First-principles data

crystal  case  theory  remark  result
gallium zinc oxide (amorphous, 2 Ga per 1 Zn)  48 Ga atoms, quenched, defect-free, sample ID 8  r2SCAN meta-GGA  not checked against measurements; a learned potential made the glass  mean initial-state Ga 1s binding-energy shift (of the 38 bonded to 4 O, relative to the mean of all) 0.04 eV; mean initial-state Ga 1s binding-energy shift (of the 10 bonded to 5 O, relative to the mean of all) -0.14 eV
amorphous 2:1:3 indium-gallium-zinc oxide  12 Ga atoms, quenched, defect-free, sample ID 3  r2SCAN meta-GGA  not checked against measurements; a learned potential made the glass  mean initial-state Ga 1s binding-energy shift (of the 9 bonded to 4 O, relative to the mean of all) 0.03 eV; mean initial-state Ga 1s binding-energy shift (of the 3 bonded to 5 O, relative to the mean of all) -0.08 eV